Calculated properties

Crystal	System	Theory	Remark	Maxwell-averaged electron ionisation rate coefficient ⟨σv⟩ at Te = 2 eV [m³/s]	Maxwell-averaged electron ionisation rate coefficient ⟨σv⟩ at Te = 3 eV [m³/s]	Maxwell-averaged electron ionisation rate coefficient ⟨σv⟩ at Te = 5 eV [m³/s]	Maxwell-averaged electron ionisation rate coefficient ⟨σv⟩ at Te = 10 eV [m³/s]
gaseous RuF(OH)	name: fluoro(hydroxo)ruthenium	binary-encounter-Bethe (BEB) theory on G0W0 levels//ωB97X-D3(BJ)	not checked against measurements	2e-16	1.7e-15	1.1e-14	5.9e-14
gaseous Mo(acac)3	name: tris(acetylacetonato)molybdenum	binary-encounter-Bethe (BEB) theory on G0W0 levels//ωB97X-D3(BJ)	not checked against measurements	2.5e-15	1.5e-14	8.2e-14	3.9e-13
gaseous BiCl3	name: bismuth trichloride	binary-encounter-Bethe (BEB) theory on G0W0 levels//ωB97X-D3(BJ)	not checked against measurements	3.3e-16	3.1e-15	2.2e-14	1.1e-13
gaseous CH2SH	name: sulfanylmethyl radical	binary-encounter-Bethe (BEB) theory on G0W0 levels//ωB97X-D3(BJ)	not checked against measurements	3.8e-16	2.3e-15	1.2e-14	5.7e-14